Computed values

Q: What does scalar-relativistic r2SCAN give for a pair of neutral Br and Kr atoms in vacuum (lowest electronic state found, relative to the separate atoms) (remark: not checked against measurements)?
A: The potential energy of interaction with the atoms 1.3 Å apart is 53.68 eV, the potential energy of interaction with the atoms 1.4 Å apart is 37.11 eV, the potential energy of interaction with the atoms 1.5 Å apart is 26.14 eV, the potential energy of interaction with the atoms 1.6 Å apart is 18.70 eV, the potential energy of interaction with the atoms 1.8 Å apart is 9.349 eV and the potential energy of interaction with the atoms 2 Å apart is 4.547 eV.

Q: What does scalar-relativistic PBE0 give for a pair of neutral Kr and Mo atoms in vacuum (lowest electronic state found, relative to the separate atoms) (remark: not checked against measurements)?
A: The potential energy of interaction with the atoms 0.3 Å apart is 9425.1 eV, the potential energy of interaction with the atoms 0.35 Å apart is 6285.8 eV, the potential energy of interaction with the atoms 0.4 Å apart is 4407.7 eV, the potential energy of interaction with the atoms 0.45 Å apart is 3209.3 eV, the potential energy of interaction with the atoms 0.5 Å apart is 2295.2 eV and the potential energy of interaction with the atoms 0.6 Å apart is 1242.4 eV.

Q: What does scalar-relativistic r2SCAN give for a pair of neutral Pd and In atoms in vacuum (lowest electronic state found, relative to the separate atoms) (remark: not checked against measurements)?
A: The potential energy of interaction with the atoms 1.4 Å apart is 43.59 eV, the potential energy of interaction with the atoms 1.5 Å apart is 26.91 eV, the potential energy of interaction with the atoms 1.6 Å apart is 16.06 eV, the potential energy of interaction with the atoms 1.8 Å apart is 4.454 eV, the potential energy of interaction with the atoms 2 Å apart is -0.305 eV and the potential energy of interaction with the atoms 2.2 Å apart is -2.081 eV.

Task: estimate the scalar-relativistic r2SCAN result for an isolated pair of neutral Ag atoms (lowest electronic state found, relative to the separate atoms) (remark: not checked against measurements).
Answer: potential energy of interaction with the atoms 2.4 Å apart -1.659 eV

Task: estimate the scalar-relativistic PBE0 result for a pair of neutral Al and Ga atoms in vacuum (lowest electronic state found, relative to the separate atoms) (remark: not checked against measurements).
Answer: potential energy of interaction with the atoms 0.2 Å apart 7700.2 eV, potential energy of interaction with the atoms 0.25 Å apart 4852.0 eV, potential energy of interaction with the atoms 0.3 Å apart 3173.0 eV, potential energy of interaction with the atoms 0.35 Å apart 2148.1 eV, potential energy of interaction with the atoms 0.4 Å apart 1495.5 eV and potential energy of interaction with the atoms 0.45 Å apart 1073.3 eV

Q: What does scalar-relativistic LDA give for a pair of neutral Cl and Hg atoms in vacuum (lowest electronic state found, relative to the separate atoms) (remark: not checked against measurements)?
A: The potential energy of interaction with the atoms 0.7 Å apart is 638.1 eV, the potential energy of interaction with the atoms 0.8 Å apart is 382.7 eV, the potential energy of interaction with the atoms 0.9 Å apart is 233.7 eV, the potential energy of interaction with the atoms 1 Å apart is 146.5 eV, the potential energy of interaction with the atoms 1.1 Å apart is 93.81 eV and the potential energy of interaction with the atoms 1.2 Å apart is 60.71 eV.

Task: estimate the scalar-relativistic CCSD(T) result for a pair of neutral K and Pb atoms in vacuum (lowest electronic state found, relative to the separate atoms) (remark: not checked against measurements; lacks spin-orbit coupling, which matters here).
Answer: potential energy of interaction with the atoms 1 Å apart 190.8 eV, potential energy of interaction with the atoms 1.1 Å apart 129.5 eV, potential energy of interaction with the atoms 1.2 Å apart 89.30 eV, potential energy of interaction with the atoms 1.3 Å apart 62.20 eV, potential energy of interaction with the atoms 1.4 Å apart 43.58 eV and potential energy of interaction with the atoms 1.5 Å apart 30.68 eV

Task: estimate the scalar-relativistic CCSD(T) result for a pair of neutral Al and Si atoms in vacuum (lowest electronic state found, relative to the separate atoms) (remark: not checked against measurements).
Answer: potential energy of interaction with the atoms 0.4 Å apart 883.9 eV, potential energy of interaction with the atoms 0.45 Å apart 683.5 eV, potential energy of interaction with the atoms 0.5 Å apart 530.3 eV, potential energy of interaction with the atoms 0.6 Å apart 299.3 eV, potential energy of interaction with the atoms 0.7 Å apart 176.5 eV and potential energy of interaction with the atoms 0.8 Å apart 110.1 eV

Task: estimate the scalar-relativistic CCSD(T) result for a pair of neutral P and Co atoms in vacuum (lowest electronic state found, relative to the separate atoms) (remark: not checked against measurements).
Answer: potential energy of interaction with the atoms 0.5 Å apart 796.5 eV, potential energy of interaction with the atoms 0.6 Å apart 460.4 eV, potential energy of interaction with the atoms 0.7 Å apart 270.4 eV, potential energy of interaction with the atoms 0.8 Å apart 153.9 eV, potential energy of interaction with the atoms 0.9 Å apart 89.04 eV and potential energy of interaction with the atoms 1 Å apart 53.09 eV

Task: estimate the scalar-relativistic ωB97M-V result for a pair of neutral Ne and Ga atoms in vacuum (lowest electronic state found, relative to the separate atoms) (remark: not checked against measurements).
Answer: potential energy of interaction with the atoms 1.6 Å apart 3.524 eV, potential energy of interaction with the atoms 1.8 Å apart 1.718 eV, potential energy of interaction with the atoms 2 Å apart 0.860 eV, potential energy of interaction with the atoms 2.2 Å apart 0.427 eV, potential energy of interaction with the atoms 2.4 Å apart 0.203 eV and potential energy of interaction with the atoms 2.6 Å apart 0.089 eV

Q: What does scalar-relativistic r2SCAN give for a pair of neutral Be and Ba atoms in vacuum (lowest electronic state found, relative to the separate atoms) (remark: not checked against measurements)?
A: The potential energy of interaction with the atoms 2.6 Å apart is -0.222 eV.

Q: What does scalar-relativistic MP2 give for a pair of neutral Pd and W atoms in vacuum (lowest electronic state found, relative to the separate atoms) (remark: not checked against measurements; lacks spin-orbit coupling, which matters here)?
A: The potential energy of interaction with the atoms 1.1 Å apart is 142.2 eV, the potential energy of interaction with the atoms 1.2 Å apart is 86.49 eV, the potential energy of interaction with the atoms 1.3 Å apart is 52.16 eV, the potential energy of interaction with the atoms 1.4 Å apart is 30.96 eV, the potential energy of interaction with the atoms 1.5 Å apart is 17.69 eV and the potential energy of interaction with the atoms 1.6 Å apart is 9.595 eV.

Q: What does scalar-relativistic MP2 give for a pair of neutral Zr and I atoms in vacuum (lowest electronic state found, relative to the separate atoms) (remark: not checked against measurements; less sure, as one determinant describes the pair poorly)?
A: The potential energy of interaction with the atoms 1.3 Å apart is 84.36 eV, the potential energy of interaction with the atoms 2 Å apart is 2.173 eV, the potential energy of interaction with the atoms 2.2 Å apart is -1.439 eV and the potential energy of interaction with the atoms 2.4 Å apart is -3.040 eV.

Q: What does scalar-relativistic Hartree-Fock give for a pair of neutral Ti and Nb atoms in vacuum (lowest electronic state found, relative to the separate atoms) (remark: not checked against measurements)?
A: The potential energy of interaction with the atoms 0.25 Å apart is 9422.7 eV, the potential energy of interaction with the atoms 0.3 Å apart is 6260.6 eV, the potential energy of interaction with the atoms 0.35 Å apart is 4242.7 eV, the potential energy of interaction with the atoms 0.4 Å apart is 2931.1 eV, the potential energy of interaction with the atoms 0.45 Å apart is 2104.2 eV and the potential energy of interaction with the atoms 0.5 Å apart is 1551.1 eV.

Task: estimate the scalar-relativistic r2SCAN result for a pair of neutral N and Pd atoms in vacuum (lowest electronic state found, relative to the separate atoms) (remark: not checked against measurements).
Answer: potential energy of interaction with the atoms 1.6 Å apart -2.125 eV

Task: estimate the scalar-relativistic ωB97M-V result for a pair of neutral V and Pt atoms in vacuum (lowest electronic state found, relative to the separate atoms) (remark: not checked against measurements).
Answer: potential energy of interaction with the atoms 0.7 Å apart 707.9 eV, potential energy of interaction with the atoms 0.8 Å apart 404.4 eV and potential energy of interaction with the atoms 0.9 Å apart 238.2 eV

Q: What does scalar-relativistic MP2 give for a pair of neutral N and Zn atoms in vacuum (lowest electronic state found, relative to the separate atoms) (remark: not checked against measurements)?
A: The potential energy of interaction with the atoms 0.125 Å apart is 10068.6 eV, the potential energy of interaction with the atoms 0.15 Å apart is 7262.3 eV, the potential energy of interaction with the atoms 0.2 Å apart is 4111.6 eV, the potential energy of interaction with the atoms 0.25 Å apart is 2553.4 eV, the potential energy of interaction with the atoms 0.3 Å apart is 1708.8 eV and the potential energy of interaction with the atoms 0.35 Å apart is 1199.6 eV.

Q: What does scalar-relativistic LDA give for an isolated pair of neutral Pd and Te atoms (lowest electronic state found, relative to the separate atoms) (remark: not checked against measurements)?
A: The potential energy of interaction with the atoms 1.4 Å apart is 41.54 eV, the potential energy of interaction with the atoms 1.5 Å apart is 24.85 eV, the potential energy of interaction with the atoms 1.6 Å apart is 14.11 eV, the potential energy of interaction with the atoms 1.8 Å apart is 2.741 eV, the potential energy of interaction with the atoms 2 Å apart is -1.787 eV and the potential energy of interaction with the atoms 2.2 Å apart is -3.311 eV.

Task: estimate the scalar-relativistic ωB97M-V result for an isolated pair of neutral Ge and La atoms (lowest electronic state found, relative to the separate atoms) (remark: not checked against measurements).
Answer: potential energy of interaction with the atoms 1.3 Å apart 60.77 eV, potential energy of interaction with the atoms 1.4 Å apart 40.52 eV, potential energy of interaction with the atoms 1.5 Å apart 26.45 eV, potential energy of interaction with the atoms 1.6 Å apart 16.82 eV, potential energy of interaction with the atoms 1.8 Å apart 5.744 eV and potential energy of interaction with the atoms 2 Å apart 0.645 eV

Task: estimate the scalar-relativistic MP2 result for a pair of neutral Na and Ni atoms in vacuum (lowest electronic state found, relative to the separate atoms) (remark: not checked against measurements).
Answer: potential energy of interaction with the atoms 1.1 Å apart 28.66 eV, potential energy of interaction with the atoms 1.2 Å apart 17.69 eV, potential energy of interaction with the atoms 1.3 Å apart 11.10 eV, potential energy of interaction with the atoms 1.4 Å apart 7.060 eV, potential energy of interaction with the atoms 1.5 Å apart 4.495 eV and potential energy of interaction with the atoms 1.6 Å apart 2.790 eV

Q: What does scalar-relativistic CCSD(T) give for a pair of neutral Ar and Sr atoms in vacuum (lowest electronic state found, relative to the separate atoms) (remark: not checked against measurements)?
A: The potential energy of interaction with the atoms 0.4 Å apart is 2479.3 eV, the potential energy of interaction with the atoms 0.45 Å apart is 1768.8 eV, the potential energy of interaction with the atoms 0.5 Å apart is 1288.4 eV, the potential energy of interaction with the atoms 0.6 Å apart is 744.2 eV, the potential energy of interaction with the atoms 0.7 Å apart is 470.5 eV and the potential energy of interaction with the atoms 0.8 Å apart is 312.4 eV.

Q: What does scalar-relativistic CCSD(T) give for an isolated pair of neutral Pd and Ir atoms (lowest electronic state found, relative to the separate atoms) (remark: not checked against measurements; lacks spin-orbit coupling, which matters here)?
A: The potential energy of interaction with the atoms 1.8 Å apart is 3.559 eV, the potential energy of interaction with the atoms 2 Å apart is -0.360 eV and the potential energy of interaction with the atoms 2.2 Å apart is -1.550 eV.

Q: What does scalar-relativistic MP2 give for a pair of neutral Ti and Rh atoms in vacuum (lowest electronic state found, relative to the separate atoms) (remark: not checked against measurements; less sure, as one determinant describes the pair poorly)?
A: The potential energy of interaction with the atoms 1.8 Å apart is -4.644 eV.

Q: What does scalar-relativistic CCSD(T) give for a pair of neutral H and Co atoms in vacuum (lowest electronic state found, relative to the separate atoms) (remark: not checked against measurements)?
A: The potential energy of interaction with the atoms 0.05 Å apart is 5399.2 eV, the potential energy of interaction with the atoms 0.07 Å apart is 3413.1 eV, the potential energy of interaction with the atoms 0.1 Å apart is 2018.5 eV, the potential energy of interaction with the atoms 0.125 Å apart is 1423.3 eV, the potential energy of interaction with the atoms 0.15 Å apart is 1054.5 eV and the potential energy of interaction with the atoms 0.2 Å apart is 628.5 eV.